DFT results

IrNi5 [Amm2, #38], neutral nickel vacancy (VNi) (site 3 of 5), 36-atom cell, Ni-rich by r2SCAN+rVV10 -> defect formation enthalpy ΔHf 1.42 eV
CaNi2In2 [I4/mmm, #139], (100) slab, 8.6 Å film by DFT (PBEsol) -> N(E) within ~0.2 eV of EF 0.671 states/eV per atom
Rb2AgCuBr4Cl2 [I4/mmm], neutral H interstitial, 40-atom cell, from the pure elements by HSE06 hybrid DFT (remark: doubtful: it includes the strain energy of another functional's geometry) -> defect formation enthalpy ΔHf 0.37 eV
Ti4VPd3 [P4/mmm, #123], neutral palladium vacancy (Vac_Pd) (site 2 of 2), 32-atom cell, from the pure elements by PET-OMat-S (machine-learned potential) -> defect formation enthalpy ΔHf 2.36 eV